Simulation summary

Compound, Space group, Case, Method, Result, observed
natrite (soda ash), -, -0.75% biaxial strain in the (001) plane, PBE, "min. optical phonon freq. at Γ (imag. as negative) -81.05 cm⁻¹; one-third of the trace of the high-frequency dielectric tensor 2.327; n_avg (long-wavelength limit, mean over directions) 1.526", unstrained Na2CO3 (C2/m): refractive index = 1.535 (powder)
monoclinic MoZrTi₂C₄, C2/m, -, PET-OMat-S (machine-learned potential), min. optical phonon freq. at Γ (imag. as negative) 143.0 cm⁻¹, -
cubic AlCoMnNb, F-43m, -0.5% biaxial strain in the (001) plane, PW91, min. optical phonon freq. at Γ (imag. as negative) 213.8 cm⁻¹, -
AlTaO4, I-4m2, -2% biaxial strain in the (001) plane, PBE, "min. optical phonon freq. at Γ (imag. as negative) 182.9 cm⁻¹; one-third of the trace of the high-frequency dielectric tensor 4.412; n_avg (long-wavelength limit, mean over directions) 2.100; optical anisotropy Δn (ne − no) 0.021", -
cubic STO, Pm-3m, -1.6% uniaxial strain along [111], rigid-ion Morse (force field), min. optical phonon freq. at Γ (imag. as negative) 168.3 cm⁻¹, -
TaAg, Cmmm, -, PET-OMat-S (machine-learned potential), min. optical phonon freq. at Γ (imag. as negative) -32.69 cm⁻¹, -
monoclinic Al₂In₃As₅, Cm, -, SevenNet-0 (machine-learned potential), min. optical phonon freq. at Γ (imag. as negative) 51.37 cm⁻¹, -
rhombohedral AlGa₆Sb₇, R3m, -, PET-OMat-S (machine-learned potential), min. optical phonon freq. at Γ (imag. as negative) 26.42 cm⁻¹, -